DFT results

Crystal, Space group, Case, Theory, Remark, Result
LaAu2ZnGa2, #164, -, r²SCAN+D3(BJ)-ATM, -, computed bandgap 0.00 eV
Hf3ZrSe5Te3, P1, "Nb substituting for Hf (next to 4 Se and 2 Te), 1 in 6", HSE06+D3(BJ), "doubtful: the moment doesn't fit the electron count, so bands are partly filled on this k-mesh", computed ε(lowest unoccupied) − ε(highest occupied) 0.000 eV; total spin magnetic moment of the cell 1.5 μB; largest atomic spin magnetic moment 0.884 μB
TaWMo14, #123, "neutral Ta antisite on the Mo site (site 2 of 5), 32-atom host supercell", r2SCAN, -, density of states N(E) averaged over approximately EF ± 0.4 eV 0.509 states/eV per atom
Zn2HfO4, #74, "Cd substituting for Zn (4-fold site), substituted fraction x = 1/8", LDA, doubtful: it includes the strain energy of another functional's geometry, energy of substitution 0.90 eV
Bi2Te3-type In2Te3, -, "P substituting for In, substituted fraction x = 1/14", rVV10, doubtful: it relaxed to a cell whose proportions differ from the given one's by over 8%, density of states N(E) averaged over approximately EF ± 0.4 eV 0.382 states/eV per atom
V2Pt3, #139, -, MACE-MPA-0 (machine-learned potential), -, heat of formation -0.53 eV/atom
TbGa2, P6/mmm, "(11-20) surface, 8.4 Å film", PBEsol, -, avg. NN distance rNN 2.693 Å; slab thickness between the outermost nuclei 6.728 Å; shortest interatomic distance d_min 2.463 Å
Hg3SeTe2(100) slab, #119, 4.5 Å thin film, HSE03, -, valence band maximum below the vacuum level 5.36 eV
SrNi4In2, I4/mcm, "Pb substituting for In, 1 in 8", PBEsol, -, density of states N(E) averaged over approximately EF ± 0.4 eV 0.917 states/eV per atom
GaAl4As3Sb2, I-4m2, "(100) surface, 6.2 Å film", PET-MAD-S 1.6 (machine-learned potential), -, surface energy σ 0.73 J/m^2
TiFeCuAl(110) slab, #216, 8.3 Å thin film, EAM (force field), -, surface energy σ 1.45 J/m^2
SrRhAs(001) slab, #198, 13.0 Å thin film, mBEEF, doubtful: it includes the strain energy of another functional's geometry, surface energy σ 1.05 J/m^2
MgIr2Sn2, #13, "Al substituting for Sn (4-fold site), substituted fraction x = 1/12", rMS-RPBEl, -, density of states N(E) averaged over approximately EF ± 0.4 eV 0.380 states/eV per atom
3R-CuAlO2, -, "Ga substituting for Al, substituted fraction x = 1/7", PBEsol, -, energy of substitution 3.04 eV
La2BiTe, I41/amd, "(101) surface, 11.6 Å film", r²SCAN+SOC, -, surface energy σ 0.75 J/m^2
BaSn2Te3(001) slab, #15, 8.7 Å thin film, PBEsol, -, CBM depth below vacuum 3.39 eV
InBiS, -, "Se substituting for S in a sheet, 1 in 12", HISS, -, computed largest energy gap near the Fermi level 2.175 eV; computed ε(lowest unoccupied) − ε(highest occupied) 2.175 eV
TeOSe, #11, "P substituting for Se, substituted fraction x = 1/8", mTASK, -, total spin magnetic moment of the cell 0.997 μB; largest atomic spin magnetic moment 0.405 μB
CsAgRuCl6, #149, -, PET-OMat-S (machine-learned potential), -, heat of formation -1.04 eV/atom
Pd8AgZn2(001) slab, #71, 11.9 Å thin film, HSE06, -, WF 4.92 eV
Fe4CoAl, P4/mmm, "(110) surface, 7.9 Å film", HSE06, -, WF 4.65 eV
Sr2PAt, #166, "Si substituting for P, substituted fraction x = 1/7", HSE06, doubtful, computed largest energy gap near the Fermi level 0.982 eV
Hf2RhAl3, R-3m, "Au substituting for Rh, 1 in 4", HSE03, -, density of states N(E) averaged over approximately EF ± 0.4 eV 0.567 states/eV per atom
rock-salt ScSe, -, "Ta substituting for Sc, substituted fraction x = 1/16", PBEsol, doubtful, energy of substitution 3.38 eV